First-principles data

| Crystal | System | Method | Remark | ⟨ε∞⟩ |
|---|---|---|---|---|
| In-doped monoclinic Hf0.5Zr0.5O2 (P21/c) with In on 18.8% of cation sites and charge-compensating vacancies on 4.69% of O sites | relaxed lattice parameters and positions (zero stress), one Hf13Zr13In6O61 SQS, no configurational averaging | DFT (LDA) | not checked against measurements | 4.96 |
| tetragonal (P42/nmc) phase of Hf0.5Zr0.5O2 doped with Al on 6.25% of cation sites, with 1.56% of the O sites vacant for charge compensation | in-plane lattice fixed to the polar phase's (111) plane at -3% biaxial strain, most stable orientation of this phase, one Hf15Zr15Al2O63 special quasirandom structure | DFT (r2SCAN) | not checked against measurements; the tetragonal cell is distorted, and is tetragonal only on average | 4.67 |
| ZrO2:Co (Pca2₁, 9.38% cation-site substitution, 4.69% of O sites vacant for charge balance) | relaxed lattice parameters and positions (zero stress), one Zr29Co3O61 SQS, no configurational averaging | hybrid DFT (HSE06) | not checked against measurements | 4.57 |
| tetragonal (P42/nmc) HfO2 doped with La on 6.25% of the cation sites, with compensating vacancies on 1.56% and uncompensated vacancies on 1.56% of the O sites | relaxed lattice parameters and positions (zero stress), one Hf30La2O62 SQS, no configurational averaging | DFT (LDA) | not checked against measurements; the tetragonal cell is distorted, and is tetragonal only on average | 5.35 |
| magnesium and tantalum co-doped ZrO2, monoclinic P21/c polymorph, 3.12% and 6.25% of cation sites respectively | relaxed lattice parameters and positions (zero stress), one Zr29Ta2MgO64 SQS, no configurational averaging | hybrid DFT (HSE06) | not checked against measurements | 4.51 |
| tetragonal (P42/nmc) phase of HfO2 doped with Ba on 3.12% of cation sites, with 1.56% of the O sites vacant for charge compensation | in-plane lattice fixed to the polar phase's (111) plane at 0% biaxial strain, most stable orientation of this phase, one Hf31BaO63 special quasirandom structure | r²SCAN+rVV10 | not checked against measurements; the tetragonal cell is distorted, and is tetragonal only on average | 4.75 |
| tetragonal Hf0.5Zr0.5O2:Ce (P42/nmc, Ce at 12.5% of cations) | in-plane lattice fixed to the polar phase's (001) plane at -2% biaxial strain, most stable orientation of this phase, one Hf14Zr14Ce4O64 special quasirandom structure | DFT (LDA) | not checked against measurements | 5.76 |
| aluminum–silicon co-doped tetragonal HfO2 (P42/nmc), on 12.5% and 6.25% of cation sites respectively, with 3.12% of O sites vacant as compensation | relaxed lattice parameters and positions (zero stress), one Hf26Al4Si2O62 SQS, no configurational averaging | DFT (LDA) | not checked against measurements; the tetragonal cell is distorted, and is tetragonal only on average | 4.80 |
| tetragonal (P42/nmc) phase of Hf0.5Zr0.5O2 doped with Be on 9.38% of cation sites, with 4.69% of the O sites vacant for charge compensation | relaxed lattice parameters and positions (zero stress), one Zr15Hf14Be3O61 SQS, no configurational averaging | DFT (LDA) | not checked against measurements; the tetragonal cell is distorted, and is tetragonal only on average | 5.10 |
| lanthanum–gadolinium co-doped tetragonal Hf0.5Zr0.5O2 (P42/nmc), on 3.12% and 3.12% of cation sites respectively, with 1.56% of O sites vacant as compensation | relaxed lattice parameters and positions (zero stress), one Hf15Zr15LaGdO63 SQS, no configurational averaging | r²SCAN+rVV10 | not checked against measurements; the tetragonal cell is distorted, and is tetragonal only on average; the cell is held, and may deform if free | 4.86 |
| Co-doped monoclinic HfO2 (P21/c) with Co on 6.25% of cation sites and charge-compensating vacancies on 3.12% of O sites | relaxed lattice parameters and positions (zero stress), one Hf30Co2O62 SQS, no configurational averaging | DFT (r2SCAN) | not checked against measurements | 4.52 |
| tetragonal (P42/nmc) HfO2 doped with Y on 6.25% of the cation sites, with compensating vacancies on 1.56% and uncompensated vacancies on 3.12% of the O sites | relaxed lattice parameters and positions (zero stress), one Hf30Y2O61 SQS, no configurational averaging | DFT-PBEsol | not checked against measurements; the cell is held, and may deform if free | 5.51 |
| Hf0.5Zr0.5O2:Cr (Pca2₁, 12.5% cation-site substitution, 3.12% of O sites vacant for charge balance) | relaxed lattice parameters and positions (zero stress), one Hf14Zr14Cr4O62 SQS, no configurational averaging | DFT (LDA) | not checked against measurements | 5.64 |
| tetragonal (P42/nmc) ZrO2 with Y on 12.5% of the cation sites and compensating vacancies on 3.12% of the O sites, with the dopants filling adjacent cation planes in turn, normal to the polar phase's c axis | stress-free, Zr28Y4O62 cell | DFT (r2SCAN) | the tetragonal cell is distorted, and is tetragonal only on average; the cell is held, and may deform if free | 4.90 |
| m-ZrO2 (space group P21/c) with substitutional Ga at 6.25% of cation sites and F at 3.12% of anion sites | relaxed lattice parameters and positions (zero stress), one Zr30Ga2O62F2 SQS, no configurational averaging | r²SCAN+rVV10 | not checked against measurements | 4.76 |
| polar orthorhombic (Pca21) HfO2 with In on 3.12% of the cation sites and Nb on 3.12% of the cation sites | stress-free, one quasi-random Hf30InNbO64 cell | hybrid DFT (HSE06) | not checked against measurements | 4.46 |
| gadolinium and tantalum co-doped ZrO2, monoclinic P21/c polymorph, 3.12% and 3.12% of cation sites respectively | relaxed lattice parameters and positions (zero stress), one Zr30GdTaO64 SQS, no configurational averaging | r²SCAN+rVV10 | not checked against measurements | 4.90 |
| polar orthorhombic (Pca21) ZrO2 with La on 6.25% of the cation sites and compensating vacancies on 1.56% of the O sites, with the dopants filling adjacent cation planes in turn, normal to the polar phase's c axis | stress-free, Zr30La2O63 cell | DFT (LDA) | not checked against measurements | 5.46 |
| Mn-doped monoclinic ZrO2 (P21/c) with Mn on 9.38% of cation sites and charge-compensating vacancies on 4.69% of O sites | relaxed lattice parameters and positions (zero stress), one Zr29Mn3O61 SQS, no configurational averaging | DFT (r2SCAN) | not checked against measurements | 4.78 |
| O-deficient, N-doped tetragonal Hf0.5Zr0.5O2 (P42/nmc) with 3.12% N on anion sites and 1.56% compensating vacancies on O sites | relaxed lattice parameters and positions (zero stress), one Hf16Zr16O61N2 SQS, no configurational averaging | DFT (LDA) | not checked against measurements | 5.52 |
| ZrO2:La (Pca2₁, 12.5% cation-site substitution, 3.12% of O sites vacant for charge balance) | relaxed lattice parameters and positions (zero stress), one Zr28La4O62 SQS, no configurational averaging | DFT (r2SCAN) | not checked against measurements; the polar phase is strongly distorted | 4.91 |
| monoclinic (P21/c) Hf0.5Zr0.5O2 with W on 12.5% of the cation sites and compensating vacancies on 6.25% of the cation sites | stress-free, one quasi-random Zr14Hf12W4O64 cell | DFT (LDA) | not checked against measurements | 5.35 |
| tetragonal (P42/nmc) ZrO2 with In on 6.25% of the cation sites and compensating vacancies on 1.56% of the O sites | clamped to the polar phase's (001) plane at -2% biaxial strain, in its own lowest orientation, one quasi-random Zr30In2O63 cell | DFT (LDA) | not checked against measurements | 5.55 |
| monoclinic P21/c Hf0.5Zr0.5O2 doped with 6.25% Si on the cation sites | relaxed lattice parameters and positions (zero stress), one Hf15Zr15Si2O64 SQS, no configurational averaging | DFT (r2SCAN) | not checked against measurements | 4.60 |